Simulation summary

When CsP2 (P21/m, no. 11) is calculated with r²SCAN, from the Fermi surface, the mean plasma frequency is 1.84 eV.